formula, case, functional, remark, result
bare TiN(100), "C atom (in C4H12NSi; bonded to 2 H, N and C; one of 2 alike) of the adsorbed product of the step SiH2(NEt2)2 → SiH2(NEt2)* + NEt2*, coverage 0.86 per nm²", r2SCAN+rVV10, the program warned about the relaxation's electronic state; the product may have lower forms, d(C–H) 1.09 Å; d(C–N) 1.48 Å; d_C-C 1.52 Å; vertical distance above the highest heavy atom of the adsorbate-free surface 3.2 Å
amorphous HfO2 surface at a coverage of 6.7 F atoms per nm², "C atom (bonded to 2 H, C and Al, and to Hf of the surface) of intact adsorbed AlEt3, coverage 0.84 per nm²", r2SCAN+rVV10, "one small patch, and a learned potential made the glass; the surface is metastable, as it has a lower form", d(C–H) 1.10 Å; d_C-C 1.54 Å; d(C–Al) 2.05 Å; interatomic distance of the C-Hf bond (adsorbate to substrate) 2.68 Å; vertical distance above the highest heavy atom of the adsorbate-free surface -1.2 Å